Simulation summary

Task: estimate the HSE06 result for Ba$_2$GaBiAs (space group P2$_1$/m).
Answer: computed band-gap energy 0.00 eV

Task: estimate the r2SCAN result for BaCaCuGe$_2$Si (space group Fmmm).
Answer: N(E$_F$) 0.16 per eV per atom

Task: estimate the r2SCAN+rVV10 result for C$_4$H$_{13}$N$_3$NiO$_6$V$_2$ (space group P$\bar{1}$).
Answer: average volume of nitrogen atoms by Bader partitioning 11.6 Å^3, average volume of hydrogen atoms by Bader partitioning 5.4 Å^3, average volume of nickel atoms by Bader partitioning 8.8 Å^3, average volume of vanadium atoms by Bader partitioning 7.7 Å^3, average volume of carbon atoms by Bader partitioning 7.8 Å^3 and average volume of oxygen atoms by Bader partitioning 17.2 Å^3

Task: estimate the r2SCAN result for VP (space group Pnma).
Answer: magnetization M 0.00 μB per atom

Q: What does r2SCAN give for Co$_5$Pt$_4$ (space group I4/mmm)?
A: The magnetization M is 1.28 μB per atom.

Task: estimate the HSE06 result for Ba5In2Sb6 (space group Pbam).
Answer: computed lowest direct bandgap 0.45 eV, computed SOC-corrected band gap 0.37 eV and computed minimum direct band gap with spin-orbit coupling 0.37 eV

Q: What does r2SCAN give for Ca$_3$Au$_2$Zn (space group Pnma)?
A: The N(E$_F$) is 0.60 per eV per atom.

Task: estimate the r2SCAN result for Ba3Ga2Al2 (space group Immm).
Answer: average volume of barium atoms by Bader partitioning 33.2 Å^3, average volume of gallium atoms by Bader partitioning 42.9 Å^3 and average volume of aluminum atoms by Bader partitioning 25.6 Å^3

Q: What does r2SCAN+rVV10 give for Sr5Te4S (space group I4/mmm)?
A: The average volume per atom is 35.2 A^3/atom.

Task: estimate the r2SCAN result for MnRuIrSi (space group F$\bar{4}$3m).
Answer: intensity reflection coefficient at 450 nm 46 %, intensity reflection coefficient at 550 nm 47 %, intensity reflection coefficient at 633 nm 52 % and intensity reflection coefficient at 650 nm 53 %

Q: What does r2SCAN+U give for Sr3LaFe4O12 (space group Im-3m)?
A: The d(log moment)/d(log volume) is 0.14 and the bulk modulus (K) is 172 GPa.

Task: estimate the r2SCAN result for Nb$_2$VMo$_8$ (space group P1).
Answer: V-site V$_{zz}$ 0.39 ×10²¹ V/m², EFG asymmetry parameter η at the V site 0.88, unsigned quadrupole coupling constant (QCC) of V 0.491 MHz and max. NQR freq. (V) 0.096 MHz